Formula & Symmetry & Functional & Formation energy [eV/atom] \\
\hline
Ag5Cu2 & R-3m & PBEsol & 0.1 \\
SnZrBr6 & C2/m & r²SCAN+D3(BJ) & -1.5 \\
MnPd4Zn3 & Pmmm & r2SCAN & -0.6 \\
NaLi5O6 & R32 & OFR2 & -1.3 \\